First-principles data

## cubic GeC₇ (P4̄3m), neutral carbon-on-germanium antisite, 64-site supercell
GFN1-xTB (tight binding) results
computed widest gap near the Fermi level: 4.465 eV
computed gap between filled and empty levels: 4.465 eV

## tetragonal BSbO₄ (I4₁/amd), molybdenum dopant on an antimony site, 25% Mo-doped
r2SCAN meta-GGA results
net spin moment of the cell: 1 μB

## MgZnSn2O6 (R3), neutral Sn interstitial, 40-atom cell
DFT (PBEsol) results
computed widest gap near the Fermi level: 0.855 eV
computed gap between filled and empty levels: 0.855 eV

## orthorhombic ScAlN₂ (scandium aluminum nitride) (Pmmn), (010) slab, film thickness 4.4 Å
HSE06 hybrid DFT results
ionization potential: 4.49 eV

## diamond cubic Si, (001) slab, H-terminated 4.1 Å slab
AM05 results
remark: doubtful: it includes the strain energy of another functional's geometry
surface energy relative to the bulk and H2 molecules: 0.486 J/m²

## monoclinic TiGeSi (C2/c), (001) slab, film thickness 10.7 Å
SevenNet-0 (machine-learned potential) results
surface energy: 1.07 J/m²

## Ba₃GaN₃ (barium gallium nitride), (0001) slab, thickness ≈ 8 Å, indices referred to the ordered cell, Sc substituted for the outermost Ga
PW91 results
ionization potential: 2.38 eV

## cubic Ga₃AlN₄ (gallium aluminum nitride) (P4̄3m)
PBE+D3(BJ) results
computed widest gap near the Fermi level: 2.451 eV
computed gap between filled and empty levels: 2.451 eV
experiment: Al0.25Ga0.75N (alloy): optical gap 4.2 eV (film, nanostructure, 10 K, approximate absorption edge, waveguide layer in GaN quantum dot heterostructure, photoluminescence excitation)

## gupeiite (Fe₃Si)
DFT (PBE) results
net magnetic moment: 1.28 μB per atom
experiment: saturation moment per atom 1.2 μB (DO3, extrapolated to 0 K)

## cubic TiNbCo₄ intermetallic (F4̄3m), neutral titanium vacancy, 24-site supercell
DFT (PBEsol) results
remark: doubtful
net spin moment of the cell: 2.433 μB
largest spin moment on one atom: 0.418 μB

## NiAs-type SnCu, (101̄0) slab, film thickness 14.1 Å
DFT-LDA results
mean distance to the nearest neighbour: 2.538 Å
distance between the film's outermost nuclei: 12.59 Å
shortest distance between two atoms: 2.442 Å

## trigonal Nb₂Mn intermetallic (P3̄m1)
DFT (PBE) results
lowest optical phonon at the zone centre (negative if imaginary): 194.7 cm⁻¹

## MgHg4Te5 (F222), In substituting for Hg (site 1 of 2), 1 in 12
DFT (PBEsol) results
lattice constant a: 6.538 Å
lattice constant b: 6.533 Å
lattice constant c: 32.43 Å
mean distance from the doped site to its 4 nearest neighbours: 2.840 Å
change in volume per atom: 1.081 %

## hexagonal Sr₂PtAgAs₂ (strontium platinum silver arsenide) (P6̄m2), (112̄0) slab, film thickness 6.5 Å
PET-OMat-S (machine-learned potential) results
surface energy: 0.77 J/m²

## cubic Ge₃N₄ (I4̄3d), hafnium dopant on a germanium site, substituted fraction x = 1/12
DFT (PBEsol) results
substitution energy: -2.80 eV

## Mg5In (P-62m)
DFT (PBE) results
computed band gap: 0.00 eV

## orthorhombic LiH₂OCl (Cmcm)
PBE+D3 results
computed band gap: 5.55 eV

## In2PBr (Pmn21)
PBE+D3(BJ) results
remark: doubtful: the k-points may have missed a band edge, or a crossing of bands
computed smallest direct gap: 0.946 eV

## rhombohedral PbBrI (R3m), isolated sheet, 3 layers thick
vdW-DF-cx results
remark: doubtful
electron affinity: 4.56 eV

## monoclinic NaLiS₂ (sodium lithium sulfide) (C2/m)
DFT (PBE) results
mean electron effective mass: 0.55 electron masses

## Al2Se3 (R3), Sb substituting for Se (site 2 of 4), 1 in 24
TPSS results
remark: doubtful: it includes the strain energy of another functional's geometry
substitution energy: 1.94 eV

## tetragonal Sc₂BC₂ (I4/mmm), neutral boron-on-carbon antisite, biaxially strained by -0.75% in the (001) plane, cell of 25 atoms
DFT (PBEsol) results
density of states within about 0.4 eV of the Fermi level: 0.365 states/eV per atom

## rocksalt CaO, (110) slab, film thickness 13.3 Å
vdW-DF results
electron affinity: 0.79 eV
experiment: CaO (Fm-3m): electron affinity 0.8 eV (approximate)

## ZrTi3N4 (Pm-3m), neutral Zr vacancy, 32-atom cell
DFT (PBEsol) results
density of states within about 0.4 eV of the Fermi level: 0.400 states/eV per atom